Calculations on H|Si1Ge1|H at +0.27% strain with 19.35×10¹² holes per cm² with r2SCAN meta-GGA yield a Stark shift of the gap of -46 meV, a gate voltage of -1.76 V and a capacitance-equivalent thickness of 1.77 nm.